r²SCAN predicts that a V$_\text{Pd}$[0] center in PdRh$_{2}$Si$_{2}$ (P4/mbm) (30-atom cell) has an average DOS within approximately ±0.4 eV of the Fermi level of 0.350 states/eV per atom.
rVV10 predicts that a Li$_\text{i}$[0] center in SnW$_{2}$TaS$_{8}$ (Imm2) (24-atom cell) (remark: doubtful: the cells may differ in a second way, such as a distortion that only some of them made, so their differences needn't come from the stated change) has an average DOS within approximately ±0.4 eV of the Fermi level of 0.219 states/eV per atom.
r²SCAN predicts that a Si$_\text{Ni}$ center in B2 nickel monoaluminide (Pm$\bar{3}$m) (1 in 16) has an average DOS within approximately ±0.4 eV of the Fermi level of 0.358 states/eV per atom.
mBEEF predicts that Cu2InGa3Te8 (F222) has an average DOS within approximately ±0.4 eV of the Fermi level of 0.493 states/eV per atom.
GGA-PBEsol predicts that a Se$_\text{Cd}$[0] center in CdPb$_{2}$Se$_{2}$Te (Immm) (30-atom cell) has an average DOS within approximately ±0.4 eV of the Fermi level of 0.137 states/eV per atom.
DFT-LDA predicts that BiGaIn$_{6}$ (P4/mmm) has an average DOS within approximately ±0.4 eV of the Fermi level of 0.462 states/eV per atom.
HSE gives a Nb$_\text{Ta}$[0] center in IrNbTaTi (F$\bar{4}$3m) (32-atom cell) an average DOS within approximately ±0.4 eV of the Fermi level of 0.723 states/eV per atom.
r²SCAN predicts that a neutral Co vacancy (next to 3 Ag, 6 Co and 3 Cu) in Co2Ag2Cu (R3m) (35-atom cell) has an average DOS within approximately ±0.4 eV of the Fermi level of 0.502 states/eV per atom, a near-E$_{F}$ spin polarization of -47.47 %, a net spin magnetic moment per cell of 24.43 μ_B and a maximum spin magnetic moment on a single atom of 2.012 μ_B.
HSE predicts that a V$_\text{Ca}$[0] center in ScCaS$_{2}$ (R$\bar{3}$m) (28-atom cell) has an average DOS within approximately ±0.4 eV of the Fermi level of 0.317 states/eV per atom.
HSE predicts that SnGa$_{3}$IrScY$_{2}$Ge (Pm) has an average DOS within approximately ±0.4 eV of the Fermi level of 0.237 states/eV per atom and a formation energy referenced to the Amm2 phases of Y$_{2}$ScIrGa$_{3}$Ge$_{2}$ and Y$_{2}$ScIrGa$_{3}$Sn$_{2}$ of 9.171 meV per atom.
r²SCAN predicts that CuPt$_{5}$Mg$_{2}$ (I4/mmm) has an average DOS within approximately ±0.4 eV of the Fermi level of 0.562 states/eV per atom.
r²SCAN gives a B$_\text{C}$ center (site 5 of 6) in Mo$_{3}$TiSi$_{2}$C$_{6}$ (P3m1) (1 in 24) (remark: doubtful: the cells may differ in a second way, such as a distortion that only some of them made, so their differences needn't come from the stated change) an average DOS within approximately ±0.4 eV of the Fermi level of 0.398 states/eV per atom.